r²SCAN on r²SCAN+rVV10 geometries run on 2H-MoS2 (P63/mmc) with Br on 2.08% of the S sites (7.7×10²⁰ cm⁻³), bulk layered crystal, periodic array of neutral dopants, at the undoped r2SCAN+rVV10 lattice, site symmetry 3m, no spin-orbit coupling (remark: not checked against measurements; another form is close in energy, and other methods may prefer it; its carriers are neither clearly free nor bound) finished: fraction of the conduction band edge state on bromine = 1.8 %, exchange splitting of the conduction band minimum (minority minus majority spin) = 0.045 eV